At the r2SCAN+rVV10 level, Ta35AgTe5Se5 [P2] shows a formation energy per atom of -0.23 eV per atom.
According to DFT-r2SCAN, the (10-11) face of Hf₅As₄ [P6₃/mcm, #193] has a surface formation energy of 1.22 J m-2.
At the DFT-r2SCAN level, KMo₂O₄ [C2/c, #15] shows a formation energy per atom of -2.07 eV per atom.
At the DFT-r2SCAN level, CsTaN2 [I-42d] shows an average volume per atom of 21.3 Å³ per atom.
According to DFT-HSE06, Ca2Ag2Bi2Ge2(OH)2S7 [P21/m] has a theoretical min. direct gap of 1.49 eV.
At the DFT-r2SCAN level, Sn₃Ta₇O₂₀ [C2/c, #15] (remark: the magnetic order is undecided) shows a maximum magnetic moment on an individual atom of 0.12 μB, a magnitude of the spin polarization at the Fermi level of 43 % and a lowest energy among non-FM spin configurations, referenced to FM of 3.4 meV per magnetic atom.
At the DFT-r2SCAN level, Ca₁₀O(PO₄)₆ [P-6, #174] shows a magnetic moment of 0.00 Bohr magnetons per atom.
At the DFT-r2SCAN level, the (013) face of AcCo₂Si₂ [P2₁/c, #14] (non-spin-polarized) shows a surface formation energy of 1.60 J m-2.